amorphous SiO2 with 4.1 OH per nm², reaction O-H* + TiCl4 → O-TiCl3* + HCl at a full inhibitor layer of acetic acid (bound by AcOH + OH* → C2H3O2* + H2O; 3.4 per nm²), less one molecule per cell,, 1.45 nm² cell / HSE06-D3(BJ)//r2SCAN+rVV10 (remark: not checked against measurements; one patch of a glass that a learned potential made; the slab has a lower form) / ΔE$_{TS}$ (vs. separated reactants) 0.07 eV / surface reaction barrier starting from the adsorbed state 0.90 eV / reaction energy from the separated reactants to the adsorbed products -0.62 eV / ΔE$_r$ for non-interacting reactants going to non-interacting products -0.25 eV